* CaGaP (space group Cmcm, no. 63), temperature: 300, grain: 20: Boltzmann equation in the hybrid HSE06 mean width of the phonons, as a share of their frequency, at 300 K by the Boltzmann equation in HSE06 1.22 %, share of the lattice thermal conductivity that is tunnelling between modes at 300 K by the Boltzmann equation in HSE06 1.65 %
* Ca4Cu2O7 (space group P21/c): r²SCAN+U volume 12.1 Å³ per atom
* Al2GeS (space group I-42d, no. 122): DFT-r2SCAN electronic permittivity by r2SCAN 8.90
* Li7NbO6 (space group R3, no. 146): r²SCANh calculated least direct gap 5.42 eV, density 3.11 g/cm³, energy above competing phases 40 meV/atom
* ordered Hg0.8Cd0.2Se (space group I-4m2, no. 119): HSEsol net moment 0.00 μB per atom
* La2MgIrO6 (space group P21/c): DFT-r2SCAN density 7.88 g/cm³, energy above competing phases -17 meV/atom, cohesive energy 6.15 eV/atom
* BaSr2Y6O12 (space group P-6, no. 174): DD-RSH-CAM with spin-orbit coupling calculated band gap 5.74 eV
* Mn3(SeO3)4 (space group P2_1/c, no. 14): r²SCAN+U bulk modulus 54 GPa
* W6Mo (10-11) (space group R-3, no. 148): DFT-r2SCAN work function 4.22 eV
* Ag2HgSiSe3S (space group Pmn2_1, no. 31): DD-r²SCANH with spin-orbit coupling excess of the least direct gap over the band gap by DD-r2SCANH 0.02 eV
* Ti2NbSn (space group Fm-3m, no. 225): DFT-PBEsol net moment 0.00 μB per atom
* Mn3Pd7 (100) (space group C2/m, no. 12): DFT-r2SCAN work function 4.31 eV
* LuOF (space group P21/c): DFT-r2SCAN electronic permittivity by r2SCAN 3.14
* Zr2O(AsO4)2 (space group C2/m): DFT-r2SCAN shear modulus 41 GPa, Young's modulus 104 GPa
* Ba4Co2O9 (space group P-3m1, no. 164): DFT-r2SCAN energy of formation -2.00 eV per atom
* rhombohedral Bi2Te3 (space group R-3m), temperature: 300, bands: hse06, carriers: holes, doping: 19: perturbation theory (r²SCAN) electronic permittivity, as AMSET was given it 22.9
* Ni3Fe2(HPO3)4(SeO3)2·2H2O (space group P-1, no. 2): r²SCAN+U volume 10.9 Å³ per atom
* AgMg2GaTe4 (120) (space group Pmn2_1, no. 31): r²SCAN+rVV10 surface energy 0.41 J/m²
* PrAgZn (space group Imm2, no. 44): DFT-r2SCAN plasma energy in r2SCAN 3.62 eV, resistivity at 300 K of a square wire 8 nm wide in r2SCAN 59.6 μΩ cm, phonon-limited resistivity at 77 K by Ziman's formula in r2SCAN 13.66 μΩ cm, Drude lifetime of the electrons at 300 K 5.91 fs, rise of the phonon-limited resistivity with temperature at 300 K in r2SCAN 0.342 % per K, ratio of the highest to the lowest resistivity by direction in r2SCAN 1.97
* 4H-BaSrMn2O6: r²SCAN+U density 5.86 g/cm³, energy above competing phases 2 meV/atom
* Lu3CO2 (space group C2/c, no. 15): phonons alone in r²SCAN, at 300 K mean free path of electrons at 300 K in r2SCAN 11.1 nm
* AgZn2InS4 (space group I-4, no. 82): HSE06 with spin-orbit coupling where it matters, at 300 K density-of-states mass of the electrons in HSE06 0.19 mₑ
* Ca3Rh4Ga4 (space group I-43m, no. 217): DFT-PBEsol shear modulus 36 GPa, Young's modulus 97 GPa
* LiTaTeO6 (space group R3, no. 146): DFT-HSE06 calculated band gap 4.35 eV